Computed values

When Cu3IrIn8 (Pm-3m) (at 4.5 gigapascals) is calculated with r2SCAN (remark: doubtful), the DOS within ~0.4 eV of EF is 0.389 states/eV per atom.